Relaxed structures from a DFT study of C on O's site next to Mg on Hf's site in HfO2 (Pca21); at a 3-fold site of O

They can include metastable forms, forms that only their symmetry keeps from distorting, and reference structures, such as a clean host or a free molecule. Many lattices were held, and may come from another functional. Learned potentials proposed many of the starting structures, and made any amorphous part.

A supercell with the defect (1 C, 31 Hf, 1 Mg and 63 O atoms, charge -1, net moment 1 μB), relaxed in r2SCAN:
96
Lattice="10.4922 0 0 0 5.0301 10.1176 5.2461 -10.0602 0" pbc="T T T"
Hf 5.421 -8.882 0.019
Hf 10.669 -8.89 0.002
Hf 8.063 -6.205 0.017
Hf 10.689 -3.851 0.029
Hf 8.039 -1.165 0.01
O 1.417 -0.208 1.242
O 6.668 -0.162 1.241
O 4.007 0.198 1.238
O 6.662 -5.222 1.254
O 11.928 -5.234 1.28
O 4.064 -4.847 1.271
O 9.292 -4.831 1.282
O 9.287 0.193 1.273
O 3.344 -2.187 1.609
O 5.97 -7.91 1.824
O 11.177 -7.883 1.832
O 13.821 -7.218 1.809
O 5.975 -2.842 1.769
O 8.584 -2.17 1.83
O 8.582 -7.18 1.852
O 11.244 -2.866 1.857
Hf 5.077 -6.238 2.535
Hf 7.678 -3.855 2.514
Hf 13.063 -3.843 2.479
Hf 4.976 -1.197 2.514
Hf 10.356 -1.162 2.523
Hf 7.683 1.161 2.522
Hf 10.339 -6.177 2.559
Hf 2.465 1.132 2.557
O 6.47 -5.253 3.785
O 3.818 -4.97 3.782
O 11.706 -5.022 3.811
O 9.05 -4.822 3.811
O 6.44 -0.241 3.785
O 1.16 -0.125 3.754
O 3.889 0.216 3.786
O 9.048 0.166 3.796
O 2.641 -2.632 4.232
C 4.063 -2.475 4.2
O 12.384 -7.876 4.313
O 7.105 -2.844 4.334
O 15.034 -7.235 4.355
O 9.826 -7.141 4.387
O 9.878 -2.173 4.359
O 1.943 2.148 4.372
Hf 8.028 -1.166 5.048
Hf 5.384 1.135 5.035
Hf 8.022 -6.227 5.061
Hf 13.276 -6.226 5.078
Hf 5.438 -3.912 5.089
Hf 10.564 -3.9 5.135
Hf 10.66 1.142 5.064
Mg 2.756 -0.925 5.267
O 6.654 -5.243 6.346
O 11.876 -5.224 6.312
O 9.246 -4.841 6.325
O 14.503 -4.839 6.336
O 6.636 -0.204 6.296
O 9.235 0.197 6.322
O 11.824 -0.154 6.366
O 4.024 0.264 6.364
O 11.202 -2.86 6.844
O 8.59 -2.178 6.848
O 5.95 -2.861 6.881
O 0.694 2.19 6.878
O 5.965 2.161 6.863
O 3.312 2.887 6.895
O 8.565 2.864 6.89
O 3.29 -2.108 7.089
Hf 10.337 -6.225 7.579
Hf 15.557 -6.206 7.606
Hf 7.682 -3.837 7.599
Hf 12.952 -3.832 7.597
Hf 5.029 -1.166 7.581
Hf 10.337 -1.144 7.578
Hf 2.44 1.17 7.586
Hf 7.686 1.154 7.585
O 6.456 -5.198 8.843
O 11.713 -5.226 8.844
O 9.107 -4.812 8.824
O 6.475 -0.191 8.84
O 14.332 -4.826 8.87
O 11.717 -0.195 8.88
O 3.842 0.216 8.88
O 9.103 0.2 8.859
O 7.191 -2.864 9.415
O 12.415 -2.881 9.438
O 9.805 -2.159 9.402
O 1.906 2.178 9.384
O 7.184 2.166 9.396
O 4.565 2.869 9.353
O 9.805 2.875 9.433
O 4.591 -2.134 9.469
Hf 2.796 3.882 10.047
Hf 13.298 -1.184 10.108
Hf 5.428 1.178 10.102

A supercell with the defect (1 C, 31 Hf, 1 Mg and 63 O atoms, charge -1, net moment 1 μB), relaxed in HSE06:
96
Lattice="10.4922 0 0 0 5.0301 10.1176 5.2461 -10.0602 0" pbc="T T T"
Hf 5.421 -8.877 0.029
Hf 10.668 -8.887 0.008
Hf 8.063 -6.208 0.025
Hf 10.688 -3.848 0.034
Hf 8.039 -1.168 0.015
O 1.429 -0.197 1.247
O 6.687 -0.141 1.237
O 4.017 0.188 1.242
O 6.673 -5.208 1.259
O 11.936 -5.226 1.28
O 4.071 -4.855 1.275
O 9.303 -4.839 1.285
O 9.3 0.182 1.275
O 3.358 -2.202 1.602
O 5.976 -7.896 1.812
O 11.184 -7.871 1.82
O 8.589 -7.188 1.842
O 13.828 -7.228 1.796
O 11.254 -2.854 1.842
O 5.983 -2.829 1.759
O 8.59 -2.18 1.817
Hf 5.073 -6.241 2.545
Hf 7.676 -3.848 2.522
Hf 13.062 -3.847 2.479
Hf 4.976 -1.199 2.524
Hf 10.354 -1.165 2.529
Hf 7.683 1.166 2.529
Hf 10.336 -6.18 2.566
Hf 2.464 1.137 2.565
O 6.454 -5.244 3.792
O 3.799 -4.983 3.779
O 11.686 -5.003 3.809
O 9.034 -4.833 3.817
O 6.43 -0.228 3.788
O 1.142 -0.11 3.751
O 3.882 0.22 3.79
O 9.034 0.153 3.798
O 2.669 -2.625 4.214
C 4.077 -2.482 4.182
O 12.373 -7.863 4.302
O 15.024 -7.248 4.343
O 7.099 -2.835 4.323
O 9.873 -2.186 4.344
O 9.816 -7.147 4.379
O 1.931 2.159 4.362
Hf 5.381 1.139 5.04
Hf 8.019 -6.232 5.071
Hf 13.276 -6.231 5.087
Hf 5.439 -3.91 5.101
Hf 10.552 -3.902 5.144
Hf 8.024 -1.169 5.056
Hf 10.659 1.145 5.073
Mg 2.761 -0.931 5.275
O 11.885 -5.215 6.311
O 9.255 -4.854 6.333
O 14.516 -4.854 6.338
O 6.646 -0.194 6.299
O 9.243 0.185 6.326
O 6.669 -5.237 6.357
O 11.831 -0.144 6.37
O 4.037 0.255 6.373
O 11.212 -2.85 6.827
O 8.599 -2.193 6.834
O 5.96 -2.852 6.869
O 0.702 2.2 6.868
O 5.974 2.171 6.852
O 3.321 2.872 6.882
O 8.575 2.852 6.88
O 3.308 -2.126 7.073
Hf 10.337 -6.232 7.588
Hf 15.56 -6.211 7.615
Hf 7.683 -3.835 7.61
Hf 12.951 -3.83 7.6
Hf 5.028 -1.172 7.59
Hf 10.337 -1.148 7.583
Hf 2.441 1.171 7.593
Hf 7.684 1.156 7.592
O 11.698 -5.216 8.846
O 9.092 -4.825 8.83
O 6.461 -0.177 8.845
O 6.444 -5.189 8.852
O 14.319 -4.837 8.871
O 11.703 -0.186 8.882
O 3.828 0.202 8.886
O 9.089 0.188 8.861
O 4.555 2.856 9.341
O 7.182 -2.852 9.405
O 12.404 -2.868 9.419
O 9.795 -2.17 9.389
O 1.897 2.187 9.374
O 7.174 2.178 9.385
O 9.797 2.864 9.422
O 4.581 -2.145 9.459
Hf 13.295 -1.19 10.114
Hf 5.426 1.183 10.11
Hf 2.794 3.877 10.06

A supercell with the defect (1 C, 31 Hf, 1 Mg and 63 O atoms, charge -1, net moment 1 μB), relaxed in PBEsol:
96
Lattice="10.4922 0 0 0 5.0301 10.1176 5.2461 -10.0602 0" pbc="T T T"
Hf 5.422 -8.881 0.018
Hf 10.67 -8.893 0.001
Hf 8.067 -6.207 0.017
Hf 10.69 -3.849 0.031
Hf 8.041 -1.166 0.008
O 1.417 -0.208 1.243
O 6.665 -0.167 1.246
O 4.011 0.195 1.246
O 6.661 -5.225 1.257
O 11.931 -5.236 1.286
O 4.069 -4.846 1.275
O 9.292 -4.832 1.289
O 9.285 0.194 1.277
O 3.339 -2.178 1.606
O 5.973 -7.912 1.823
O 11.179 -7.884 1.83
O 13.824 -7.218 1.805
O 5.979 -2.843 1.759
O 8.586 -2.171 1.825
O 8.585 -7.182 1.851
O 11.246 -2.867 1.855
Hf 5.076 -6.239 2.535
Hf 7.677 -3.858 2.51
Hf 13.072 -3.843 2.477
Hf 4.976 -1.209 2.514
Hf 10.355 -1.162 2.519
Hf 7.681 1.159 2.518
Hf 10.342 -6.176 2.56
Hf 2.466 1.127 2.555
O 6.471 -5.253 3.787
O 3.815 -4.976 3.79
O 11.706 -5.02 3.818
O 9.048 -4.822 3.817
O 6.444 -0.241 3.787
O 1.16 -0.13 3.757
O 3.891 0.204 3.792
O 9.051 0.17 3.8
O 2.633 -2.633 4.232
C 4.033 -2.498 4.184
O 12.382 -7.877 4.308
O 7.097 -2.838 4.324
O 15.033 -7.234 4.354
O 9.823 -7.142 4.385
O 9.873 -2.171 4.355
O 1.943 2.143 4.369
Hf 8.031 -1.164 5.045
Hf 5.388 1.133 5.031
Hf 8.02 -6.227 5.059
Hf 13.272 -6.227 5.079
Hf 5.439 -3.902 5.082
Hf 10.558 -3.9 5.137
Hf 10.66 1.142 5.062
Mg 2.766 -0.926 5.282
O 6.646 -5.24 6.344
O 11.871 -5.223 6.317
O 9.239 -4.841 6.33
O 14.497 -4.829 6.339
O 6.636 -0.203 6.299
O 9.234 0.2 6.327
O 11.821 -0.152 6.375
O 4.027 0.277 6.376
O 11.2 -2.86 6.843
O 8.591 -2.177 6.844
O 5.951 -2.859 6.876
O 0.695 2.194 6.873
O 5.967 2.163 6.857
O 3.308 2.894 6.896
O 8.566 2.867 6.889
O 3.288 -2.106 7.093
Hf 10.336 -6.224 7.577
Hf 15.554 -6.201 7.6
Hf 7.678 -3.836 7.596
Hf 12.948 -3.834 7.598
Hf 5.029 -1.164 7.579
Hf 10.334 -1.142 7.581
Hf 2.437 1.174 7.589
Hf 7.685 1.153 7.583
O 6.456 -5.198 8.845
O 11.714 -5.228 8.85
O 9.11 -4.806 8.828
O 6.477 -0.194 8.843
O 14.333 -4.824 8.875
O 11.717 -0.194 8.887
O 3.843 0.218 8.886
O 9.103 0.202 8.865
O 7.191 -2.866 9.412
O 12.415 -2.883 9.438
O 9.807 -2.157 9.401
O 1.906 2.179 9.385
O 7.184 2.165 9.391
O 4.564 2.87 9.351
O 9.806 2.877 9.428
O 4.593 -2.131 9.466
Hf 2.798 3.887 10.042
Hf 13.3 -1.183 10.107
Hf 5.431 1.176 10.096

A supercell with the defect (1 C, 31 Hf, 1 Mg and 63 O atoms, charge -1, net moment 1 μB), relaxed in RPBE:
96
Lattice="10.4922 0 0 0 5.0301 10.1176 5.2461 -10.0602 0" pbc="T T T"
Hf 5.422 -8.885 0.008
Hf 8.066 -6.203 0.006
Hf 10.69 -3.853 0.021
Hf 8.041 -1.161 0.003
O 6.646 -5.241 1.248
O 1.403 -0.225 1.234
O 6.646 -0.188 1.242
O 3.995 0.208 1.236
O 11.916 -5.249 1.277
O 4.053 -4.837 1.261
O 9.276 -4.818 1.275
O 9.271 0.207 1.268
O 3.319 -2.169 1.62
O 5.957 -7.933 1.845
O 13.808 -7.203 1.827
O 5.956 -2.865 1.789
O 11.162 -7.903 1.853
O 8.569 -7.165 1.872
O 11.226 -2.889 1.882
O 8.571 -2.152 1.852
Hf 5.08 -6.236 2.523
Hf 7.678 -3.859 2.503
Hf 13.063 -3.842 2.476
Hf 4.964 -1.21 2.518
Hf 10.36 -1.159 2.516
Hf 2.468 1.128 2.546
Hf 7.68 1.153 2.51
Hf 10.342 -6.173 2.55
O 6.49 -5.265 3.776
O 3.84 -4.956 3.779
O 11.731 -5.048 3.811
O 9.072 -4.801 3.804
O 6.452 -0.261 3.782
O 1.192 -0.157 3.76
O 3.9 0.217 3.784
O 9.07 0.185 3.79
C 4.026 -2.479 4.213
O 12.404 -7.9 4.331
O 7.11 -2.852 4.345
O 2.605 -2.659 4.268
O 15.054 -7.214 4.376
O 9.845 -7.122 4.405
O 9.891 -2.15 4.382
O 1.963 2.128 4.391
Hf 8.026 -6.22 5.049
Hf 8.034 -1.162 5.038
Hf 5.39 1.134 5.026
Hf 13.277 -6.223 5.067
Hf 5.432 -3.904 5.071
Hf 10.583 -3.893 5.12
Hf 10.665 1.138 5.052
Mg 2.747 -0.909 5.243
O 6.636 -5.253 6.333
O 11.868 -5.232 6.308
O 9.236 -4.817 6.312
O 14.487 -4.818 6.33
O 6.622 -0.216 6.291
O 9.223 0.216 6.316
O 11.813 -0.168 6.36
O 4.009 0.283 6.352
O 5.932 -2.872 6.89
O 11.191 -2.873 6.861
O 8.573 -2.154 6.869
O 5.952 2.146 6.881
O 0.679 2.174 6.893
O 3.296 2.914 6.916
O 8.549 2.885 6.91
O 3.267 -2.081 7.105
Hf 10.339 -6.216 7.566
Hf 15.556 -6.201 7.593
Hf 7.68 -3.837 7.585
Hf 12.956 -3.83 7.59
Hf 5.027 -1.159 7.566
Hf 10.336 -1.141 7.572
Hf 2.439 1.17 7.576
Hf 7.688 1.152 7.577
O 6.471 -5.211 8.833
O 11.733 -5.241 8.839
O 9.126 -4.791 8.814
O 6.494 -0.21 8.833
O 14.351 -4.809 8.865
O 11.733 -0.208 8.875
O 3.86 0.235 8.871
O 9.121 0.218 8.854
O 7.208 -2.884 9.431
O 9.824 -2.141 9.423
O 7.203 2.146 9.419
O 1.921 2.162 9.401
O 4.583 2.89 9.37
O 12.434 -2.902 9.463
O 4.61 -2.115 9.483
O 9.822 2.894 9.451
Hf 2.8 3.888 10.03
Hf 10.671 -3.867 10.114
Hf 13.302 -1.181 10.098
Hf 5.431 1.174 10.09
